Calculated properties

With r2SCAN+rVV10, we obtain for bis(ethylbenzene)molybdenum adsorbed on a full inhibitor layer of acetic acid (bound by AcOH + NH2* → C2H3O2* + NH3; 4.3 per nm²) on amorphous Si3N4 with 4.3 NH2 and 4.3 NH per nm² (1.16 nm² cell) (remark: not checked against measurements; crowded by its periodic images; one patch of a glass that a learned potential made; the slab has a lower form) a molecular E_ads, negative for exothermic adsorption of -0.96 eV.